α-Al$_{2}$O$_{3}$ (space group R$\bar{3}$c), Ca incorporated on the Al sublattice next to an O vacancy, charge 0, spin 1/2, about C1 symmetry, nucleus: Al with 5 O at 1.83 to 1.96 Å, with the most spin by HSE06 (remark: the isotropic part lacks core polarization) -> isotropic component of the aluminum-27 hyperfine interaction 241 MHz, b(²⁷Al) = (A$_{∥}$ − A$_{iso}$)/2 19.1 MHz
AlN, Os incorporated on the Al sublattice, charge +3, spin 1, about C3v symmetry, nucleus: Al with 4 N at 1.86 to 2.01 Å, 3.23 Å from the atom with the most spin, mean of 3 alike by DD-PBE0 on HSE06 geometries (remark: the isotropic part lacks core polarization) -> isotropic component of the aluminum-27 hyperfine interaction 2.27 MHz, b(²⁷Al) = (A$_{∥}$ − A$_{iso}$)/2 1.67 MHz